Calculated properties

Crystal, Space group, Case, Functional, Remark, Result
SrPbGe₂O₆, P4/mmm, -, DFT-PBEsol, doubtful, density of states within about 0.4 eV of the Fermi level 0.020 states/eV per atom
TaN, -, "(11-20) film, about 7 Å thick", revPBE, -, calculated band gap 0.00 eV